Computed values

β-Ta<sub>2</sub>N | DFT-PBEsol | phonon contribution to the basal-plane electrical resistivity at 300 K 35.47 micro-ohm cm | phonon-limited electrical resistivity ρ<sub>c</sub> at 300 K 17.87 micro-ohm cm | λ<sub>e</sub>-ph 0.374 | 300 K electron mean free path 6.427 nm; vs observed: Ta2N (hexagonal): resistivity = 263 μΩ cm
tetragonal BaMg<sub>2</sub>ZnGa in I4mm, #107 | DFT-r2SCAN | phonon contribution to the basal-plane electrical resistivity at 300 K 36.40 micro-ohm cm | phonon-limited electrical resistivity ρ<sub>c</sub> at 300 K 18.90 micro-ohm cm | λ<sub>e</sub>-ph 0.407 | 300 K electron mean free path 7.166 nm
WTa₅CN₅ in P3m1 | DFT-r2SCAN | phonon contribution to the basal-plane electrical resistivity at 300 K 37.45 micro-ohm cm | phonon-limited electrical resistivity ρ<sub>c</sub> at 300 K 2681 micro-ohm cm | λ<sub>e</sub>-ph 0.260 | 300 K electron mean free path 4.832 nm
Al₃RuIrMo₃ in P3m1 | DFT-r2SCAN | phonon contribution to the basal-plane electrical resistivity at 300 K 40.51 micro-ohm cm | phonon-limited electrical resistivity ρ<sub>c</sub> at 300 K 104.8 micro-ohm cm | λ<sub>e</sub>-ph 0.323 | 300 K electron mean free path 5.485 nm
trigonal W<sub>3</sub>MoAl<sub>2</sub>C<sub>2</sub> in P3m1, #156, fixed Nb<sub>3</sub>MoAl<sub>2</sub>C<sub>2</sub> cell | DFT-r2SCAN | phonon contribution to the basal-plane electrical resistivity at 300 K 38.74 micro-ohm cm | λ<sub>e</sub>-ph 1.052 | 300 K electron mean free path 2.485 nm
rhombohedral SrCu<sub>3</sub> in R-3m, #166 | DFT-r2SCAN | phonon contribution to the basal-plane electrical resistivity at 300 K 6.246 micro-ohm cm | phonon-limited electrical resistivity ρ<sub>c</sub> at 300 K 41.15 micro-ohm cm | λ<sub>e</sub>-ph 0.216 | 300 K electron mean free path 17.48 nm
tetragonal Ag<sub>3</sub>Al<sub>5</sub> in P4mm, #99 | DFT-r2SCAN | phonon contribution to the basal-plane electrical resistivity at 300 K 5.118 micro-ohm cm | phonon-limited electrical resistivity ρ<sub>c</sub> at 300 K 12.92 micro-ohm cm | λ<sub>e</sub>-ph 0.313 | 300 K electron mean free path 17.95 nm
Nb2C in P-31m, on the lattice of W2C | DFT-r2SCAN | phonon contribution to the basal-plane electrical resistivity at 300 K 30.56 micro-ohm cm | phonon-limited electrical resistivity ρ<sub>c</sub> at 300 K 22.30 micro-ohm cm | λ<sub>e</sub>-ph 0.298 | 300 K electron mean free path 7.360 nm; vs observed: unstrained Nb2C (hcp, P63/mmc): resistivity = 65 μΩ cm (298 K)
ScZrNi4Ga2 in P-6m2, on the lattice of LaZrNi4Ga2 | DFT-r2SCAN | phonon contribution to the basal-plane electrical resistivity at 300 K 25.76 micro-ohm cm | phonon-limited electrical resistivity ρ<sub>c</sub> at 300 K 91.78 micro-ohm cm | λ<sub>e</sub>-ph 0.494 | 300 K electron mean free path 3.965 nm
hexagonal Au<sub>3</sub>Cu in P6<sub>3</sub>/mmc, #194 | DFT-PBEsol | phonon contribution to the basal-plane electrical resistivity at 300 K 5.165 micro-ohm cm | phonon-limited electrical resistivity ρ<sub>c</sub> at 300 K 2.543 micro-ohm cm | λ<sub>e</sub>-ph 0.162 | 300 K electron mean free path 33.40 nm; vs observed: Au3Cu (disordered fcc (A1), Fm-3m): resistivity = 2.3 μΩ cm (298 K, phonon part only, residual resistivity subtracted)
AgCu3Ga2 in P3m1, on the lattice of AgCu3Al2 | DFT-r2SCAN | phonon contribution to the basal-plane electrical resistivity at 300 K 7.404 micro-ohm cm | phonon-limited electrical resistivity ρ<sub>c</sub> at 300 K 8.616 micro-ohm cm | λ<sub>e</sub>-ph 0.457 | 300 K electron mean free path 11.36 nm
tetragonal NbWMo<sub>2</sub>Si<sub>8</sub> in P4/mmm, #123 | DFT-r2SCAN | phonon contribution to the basal-plane electrical resistivity at 300 K 18.02 micro-ohm cm | phonon-limited electrical resistivity ρ<sub>c</sub> at 300 K 48.31 micro-ohm cm | λ<sub>e</sub>-ph 0.210 | 300 K electron mean free path 16.40 nm
tetragonal ZrPdAg in P4/nmm, #129 | DFT-r2SCAN | phonon contribution to the basal-plane electrical resistivity at 300 K 20.42 micro-ohm cm | phonon-limited electrical resistivity ρ<sub>c</sub> at 300 K 28.89 micro-ohm cm | λ<sub>e</sub>-ph 0.350 | 300 K electron mean free path 10.72 nm
rhombohedral La<sub>2</sub>GaSe in R-3m, #166 | DFT-r2SCAN | phonon contribution to the basal-plane electrical resistivity at 300 K 74.00 micro-ohm cm | phonon-limited electrical resistivity ρ<sub>c</sub> at 300 K 121.2 micro-ohm cm | λ<sub>e</sub>-ph 0.523 | 300 K electron mean free path 3.445 nm
Ti2InSb3 in P-4m2 | DFT-r2SCAN | phonon contribution to the basal-plane electrical resistivity at 300 K 38.52 micro-ohm cm | phonon-limited electrical resistivity ρ<sub>c</sub> at 300 K 187.5 micro-ohm cm | λ<sub>e</sub>-ph 0.515 | 300 K electron mean free path 4.606 nm
Pt in Fm-3m, +1.5% biaxial strain in the (111) plane | DFT-r2SCAN | phonon contribution to the basal-plane electrical resistivity at 300 K 10.97 micro-ohm cm | phonon-limited electrical resistivity ρ<sub>c</sub> at 300 K 9.591 micro-ohm cm | λ<sub>e</sub>-ph 0.716 | 300 K electron mean free path 5.015 nm; vs observed: unstrained Pt (Fm-3m): resistivity = 10.6 μΩ cm (wire), electron–phonon coupling constant = 0.6 (empirical, from tunnelling, Tc and specific heat); unstrained Pt (face-centered cubic, Fm-3m): resistivity = 10.6 μΩ cm